Crystal, Space group, Case, Theory, Density of states N(E) averaged over approximately EF ± 0.4 eV [states/eV per atom]
PtPd2Ag6, "C2/m, monoclinic", "Au dopant on an Ag site (Au_Ag) (next to 8 Ag, 1 Pd and 3 Pt), dopant: Au, 16.7%", WC, 0.360